Relaxed structures from a DFT study of Ni(Me-amd) adsorbed on Si-terminated NiSi2(111) precovered with 5.2 CH3 per nm²

They can include metastable forms and reference structures, such as a clean host or a free molecule. Learned potentials proposed many of the starting structures, and made any amorphous part.

A slab (C10H27N2Ni37Si72), relaxed in rev-vdW-DF2 with the first 54 atoms held:
148
Lattice="11.5344 0 0 -5.7672 9.9891 0 0 0 30" pbc="T T F"
Si 0 2.22 6
Si 3.845 2.22 6
Si 7.69 2.22 6
Si -1.922 5.55 6
Si 1.922 5.55 6
Si 5.767 5.55 6
Si -3.845 8.879 6
Si 0 8.879 6
Si 3.845 8.879 6
Ni 1.922 1.11 6.785
Ni 5.767 1.11 6.785
Ni 9.612 1.11 6.785
Ni 0 4.44 6.785
Ni 3.845 4.44 6.785
Ni 7.69 4.44 6.785
Ni -1.922 7.769 6.785
Ni 1.922 7.769 6.785
Ni 5.767 7.769 6.785
Si 0 0 7.57
Si 3.845 0 7.57
Si 7.69 0 7.57
Si -1.922 3.33 7.57
Si 1.922 3.33 7.57
Si 5.767 3.33 7.57
Si -3.845 6.659 7.57
Si 0 6.659 7.57
Si 3.845 6.659 7.57
Si 1.922 1.11 9.139
Si 5.767 1.11 9.139
Si 9.612 1.11 9.139
Si 0 4.44 9.139
Si 3.845 4.44 9.139
Si 7.69 4.44 9.139
Si -1.922 7.769 9.139
Si 1.922 7.769 9.139
Si 5.767 7.769 9.139
Ni 0 0 9.924
Ni 3.845 0 9.924
Ni 7.69 0 9.924
Ni -1.922 3.33 9.924
Ni 1.922 3.33 9.924
Ni 5.767 3.33 9.924
Ni -3.845 6.659 9.924
Ni 0 6.659 9.924
Ni 3.845 6.659 9.924
Si 0 2.22 10.709
Si 3.845 2.22 10.709
Si 7.69 2.22 10.709
Si -1.922 5.55 10.709
Si 1.922 5.55 10.709
Si 5.767 5.55 10.709
Si -3.845 8.879 10.709
Si 0 8.879 10.709
Si 3.845 8.879 10.709
Si -1.899 3.313 12.295
Si 1.955 3.312 12.306
Si 5.793 3.302 12.305
Si -3.809 6.639 12.287
Si 0.027 6.648 12.295
Si 3.872 6.628 12.273
Si -5.727 9.981 12.273
Si -1.885 9.981 12.305
Si 1.942 9.978 12.287
Ni 0.019 2.198 13.041
Ni 7.719 2.192 13.049
Ni -1.892 5.532 13.044
Ni 1.951 5.545 13.041
Ni 5.798 5.533 13.032
Ni -3.815 8.861 13.032
Ni 0.039 8.868 13.049
Ni 3.882 8.858 12.971
Ni 3.881 2.199 13.092
Si 1.947 1.091 13.832
Si 9.635 1.084 13.84
Si 0.033 4.421 13.809
Si 3.874 4.428 13.832
Si 7.718 4.412 13.794
Si 5.809 7.745 13.815
Si -1.884 7.759 13.794
Si 1.957 7.763 13.84
Si 5.81 1.085 13.915
Si 3.924 8.835 15.242
Si 0.031 2.197 15.48
Si 7.753 2.154 15.543
Si -1.873 5.521 15.522
Si 1.959 5.536 15.48
Si 5.832 5.496 15.459
Si -3.766 8.851 15.459
Si 0.088 8.858 15.543
Si 3.911 2.183 15.58
Ni 7.752 4.384 16.035
Ni -1.843 7.744 16.035
Ni 9.669 1.036 16.105
Ni 1.955 1.087 16.092
Ni 0.041 4.417 16.059
Ni 3.882 4.425 16.093
Ni 5.854 7.72 16.08
Ni 2.016 7.759 16.105
Ni 5.847 1.064 16.207
Si -1.867 3.287 16.93
Si 1.95 3.315 16.937
Si -3.756 6.609 16.912
Si 0.066 6.634 16.929
Si 3.92 6.58 16.916
Si -5.66 9.964 16.913
Si 5.827 3.342 16.965
Si -1.902 9.932 16.964
Si 1.965 9.967 17.252
Ni 3.968 8.809 17.476
C 9.64 3.097 18.829
C 1.939 3.319 18.842
C 5.694 3.724 18.835
C -3.655 6.548 18.813
C 0.215 6.759 18.828
C -2.299 9.854 18.835
H 5.79 1.095 18.939
H 5.39 4.777 18.927
H -3.362 9.59 18.927
N 7.578 0.076 19.093
H -1.105 2.391 19.131
H 8.672 2.673 19.138
H -2.744 6.009 19.111
H 1.213 6.409 19.134
H 0.119 7.813 19.13
H 1.043 2.801 19.214
H 2.826 2.805 19.236
H 1.941 4.354 19.216
H 7.013 6.021 19.234
H -3.613 7.56 19.235
H 3.61 0.84 19.321
H 4.92 3.113 19.32
H -1.737 4.056 19.344
H -0.551 6.162 19.344
H 6.65 3.575 19.356
N 3.799 8.92 19.383
H -1.69 9.1 19.354
H 5.593 7.889 19.57
C 6.443 0.723 19.734
C 2.766 9.525 19.912
C 4.838 8.335 20.225
H 5.866 0.024 20.361
H 6.749 1.576 20.361
H 4.443 7.537 20.878
H 5.34 9.092 20.854
C 2.581 9.656 21.401
H 8.297 0.727 21.692
H 1.637 9.189 21.72
H 3.399 9.188 21.954

A slab (C10H27N2Ni37Si72), relaxed in rev-vdW-DF2 with the first 54 atoms held:
148
Lattice="11.5344 0 0 -5.7672 9.9891 0 0 0 30" pbc="T T F"
Si 0 2.22 6
Si 3.845 2.22 6
Si 7.69 2.22 6
Si -1.922 5.55 6
Si 1.922 5.55 6
Si 5.767 5.55 6
Si -3.845 8.879 6
Si 0 8.879 6
Si 3.845 8.879 6
Ni 1.922 1.11 6.785
Ni 5.767 1.11 6.785
Ni 9.612 1.11 6.785
Ni 0 4.44 6.785
Ni 3.845 4.44 6.785
Ni 7.69 4.44 6.785
Ni -1.922 7.769 6.785
Ni 1.922 7.769 6.785
Ni 5.767 7.769 6.785
Si 0 0 7.57
Si 3.845 0 7.57
Si 7.69 0 7.57
Si -1.922 3.33 7.57
Si 1.922 3.33 7.57
Si 5.767 3.33 7.57
Si -3.845 6.659 7.57
Si 0 6.659 7.57
Si 3.845 6.659 7.57
Si 1.922 1.11 9.139
Si 5.767 1.11 9.139
Si 9.612 1.11 9.139
Si 0 4.44 9.139
Si 3.845 4.44 9.139
Si 7.69 4.44 9.139
Si -1.922 7.769 9.139
Si 1.922 7.769 9.139
Si 5.767 7.769 9.139
Ni 0 0 9.924
Ni 3.845 0 9.924
Ni 7.69 0 9.924
Ni -1.922 3.33 9.924
Ni 1.922 3.33 9.924
Ni 5.767 3.33 9.924
Ni -3.845 6.659 9.924
Ni 0 6.659 9.924
Ni 3.845 6.659 9.924
Si 0 2.22 10.709
Si 3.845 2.22 10.709
Si 7.69 2.22 10.709
Si -1.922 5.55 10.709
Si 1.922 5.55 10.709
Si 5.767 5.55 10.709
Si -3.845 8.879 10.709
Si 0 8.879 10.709
Si 3.845 8.879 10.709
Si -1.898 3.321 12.291
Si 1.943 3.324 12.281
Si 5.802 3.319 12.282
Si -3.814 6.631 12.306
Si 0.039 6.639 12.301
Si 3.882 6.647 12.304
Si -5.743 9.979 12.289
Si -1.895 9.957 12.273
Si 1.954 9.978 12.286
Ni 0.031 2.213 13.034
Ni 3.874 2.193 12.967
Ni 7.711 2.204 13.043
Ni -3.819 8.867 13.031
Ni 0.032 8.875 13.04
Ni -1.876 5.53 13.068
Ni 1.972 5.528 13.056
Ni 5.792 5.52 13.074
Ni 3.874 8.876 13.05
Si 1.941 1.098 13.819
Si 9.644 1.11 13.819
Si 7.726 4.417 13.845
Si 1.952 7.75 13.794
Si -1.89 7.754 13.819
Si 5.797 7.752 13.8
Si 5.806 1.102 13.855
Si 0.054 4.42 13.886
Si 3.877 4.404 13.879
Si 3.88 2.161 15.238
Si 0.063 2.202 15.472
Si 7.725 2.201 15.49
Si -1.835 5.517 15.513
Si 2.006 5.497 15.548
Si -3.817 8.832 15.46
Si 0.066 8.857 15.471
Si 3.901 8.858 15.522
Si 5.812 5.463 15.576
Ni 1.984 7.739 16.036
Ni 5.8 7.712 16.044
Ni 1.957 1.06 16.071
Ni 5.82 1.087 16.134
Ni 9.674 1.096 16.07
Ni 7.772 4.411 16.103
Ni -1.869 7.752 16.075
Ni 3.898 4.343 16.156
Ni 0.098 4.401 16.177
Si -1.87 3.282 16.91
Si 3.889 6.612 16.936
Si -3.795 6.652 16.918
Si 0.066 6.666 16.937
Si -5.717 9.944 16.918
Si -1.881 9.892 16.898
Si 1.993 9.957 16.927
Si 1.878 3.255 17.244
Si 5.861 3.298 17.184
Ni 3.849 2.114 17.447
C 7.937 0.004 18.824
C 3.817 6.469 18.837
C -3.744 6.817 18.82
C 0.011 6.967 18.821
C -5.642 9.975 18.827
H -0.201 4.272 18.904
C 6.398 3.596 19.005
H -0.16 8.043 18.973
N 1.588 3.23 19.068
H 7.203 4.33 19.098
H 3.006 5.776 19.111
H -3.474 7.855 19.066
H 3.084 9.459 19.117
H -4.591 9.892 19.145
H -0.286 0.938 19.192
H 8.038 1.048 19.158
H -2.979 6.149 19.243
H 4.761 6.051 19.216
H -0.824 6.424 19.285
H 6.821 6.582 19.279
H 0.951 6.676 19.311
H 3.636 7.44 19.32
H 5.322 9.143 19.266
H 1.313 9.526 19.33
N 3.544 2.021 19.352
H 6.762 2.641 19.412
H 5.25 0.847 19.554
H 5.526 3.909 19.6
C 0.392 3.792 19.689
C 2.459 2.545 19.873
C 4.421 1.193 20.179
H -0.239 3.014 20.153
H 0.638 4.546 20.454
H 3.898 0.302 20.569
H 4.85 1.752 21.029
C 2.107 2.397 21.329
H 1.179 1.814 21.44
H 1.926 3.379 21.79
H 2.896 1.893 21.892

A slab (C6H18Ni36Si72), relaxed in rev-vdW-DF2 with the first 54 atoms held:
132
Lattice="11.5344 0 0 -5.7672 9.9891 0 0 0 30" pbc="T T F"
Si 0 2.22 6
Si 3.845 2.22 6
Si 7.69 2.22 6
Si -1.922 5.55 6
Si 1.922 5.55 6
Si 5.767 5.55 6
Si -3.845 8.879 6
Si 0 8.879 6
Si 3.845 8.879 6
Ni 1.922 1.11 6.785
Ni 5.767 1.11 6.785
Ni 9.612 1.11 6.785
Ni 0 4.44 6.785
Ni 3.845 4.44 6.785
Ni 7.69 4.44 6.785
Ni -1.922 7.769 6.785
Ni 1.922 7.769 6.785
Ni 5.767 7.769 6.785
Si 0 0 7.57
Si 3.845 0 7.57
Si 7.69 0 7.57
Si -1.922 3.33 7.57
Si 1.922 3.33 7.57
Si 5.767 3.33 7.57
Si -3.845 6.659 7.57
Si 0 6.659 7.57
Si 3.845 6.659 7.57
Si 1.922 1.11 9.139
Si 5.767 1.11 9.139
Si 9.612 1.11 9.139
Si 0 4.44 9.139
Si 3.845 4.44 9.139
Si 7.69 4.44 9.139
Si -1.922 7.769 9.139
Si 1.922 7.769 9.139
Si 5.767 7.769 9.139
Ni 0 0 9.924
Ni 3.845 0 9.924
Ni 7.69 0 9.924
Ni -1.922 3.33 9.924
Ni 1.922 3.33 9.924
Ni 5.767 3.33 9.924
Ni -3.845 6.659 9.924
Ni 0 6.659 9.924
Ni 3.845 6.659 9.924
Si 0 2.22 10.709
Si 3.845 2.22 10.709
Si 7.69 2.22 10.709
Si -1.922 5.55 10.709
Si 1.922 5.55 10.709
Si 5.767 5.55 10.709
Si -3.845 8.879 10.709
Si 0 8.879 10.709
Si 3.845 8.879 10.709
Si -1.894 3.31 12.292
Si 1.953 3.311 12.296
Si 5.795 3.312 12.298
Si -3.812 6.642 12.29
Si 0.033 6.642 12.292
Si 3.875 6.644 12.277
Si -5.739 9.971 12.277
Si -1.893 9.973 12.298
Si 1.952 9.971 12.279
Ni 0.024 2.194 13.038
Ni 7.725 2.194 13.039
Ni -1.888 5.529 13.049
Ni 1.959 5.539 13.039
Ni 5.799 5.542 13.037
Ni -3.822 8.858 13.038
Ni 0.04 8.858 13.039
Ni 3.876 8.861 13.03
Ni 3.875 2.202 13.066
Si 1.95 1.088 13.825
Si 5.803 1.087 13.827
Si 9.644 1.084 13.842
Si 0.041 4.416 13.801
Si 3.881 4.426 13.825
Si 7.716 4.416 13.8
Si -1.89 7.758 13.8
Si 1.962 7.752 13.843
Si 5.794 7.755 13.843
Si 3.899 8.847 15.417
Si 0.043 2.192 15.48
Si 3.899 2.188 15.542
Si 7.745 2.19 15.482
Si -1.868 5.517 15.54
Si 1.974 5.52 15.481
Si 5.83 5.523 15.482
Si -3.79 8.845 15.482
Si 0.054 8.837 15.482
Ni 0.055 4.409 16.045
Ni 7.745 4.405 16.043
Ni -1.869 7.737 16.043
Ni 1.961 1.077 16.083
Ni 5.831 1.065 16.084
Ni 9.661 1.061 16.118
Ni 3.905 4.423 16.083
Ni 1.993 7.743 16.118
Ni 5.809 7.749 16.118
Si -1.868 3.303 16.931
Si 1.969 3.306 16.938
Si 5.831 3.301 16.939
Si -3.786 6.625 16.932
Si 0.05 6.625 16.931
Si 3.9 6.624 16.908
Si -1.872 9.947 16.939
Si -5.712 9.963 16.908
Si 1.97 9.958 16.9
C 9.664 3.206 18.83
C 1.984 3.314 18.841
C 5.817 3.287 18.841
C 0.126 6.682 18.83
C 7.653 6.674 18.831
C -1.891 9.966 18.842
H 4.205 0.956 19.217
H -1.091 2.503 19.157
H 2.661 2.537 19.221
H 6.499 2.511 19.221
H 8.694 2.825 19.18
H 0.976 3.106 19.227
H 4.805 3.08 19.215
H 2.321 4.292 19.214
H 6.131 4.266 19.23
H 0.939 6.035 19.188
H 6.65 6.355 19.151
H -3.725 7.704 19.183
H 0.343 7.711 19.153
H -1.205 9.203 19.235
H -2.907 9.767 19.214
H -1.684 4.189 19.286
H -3.13 6.017 19.292
H -0.822 6.355 19.283
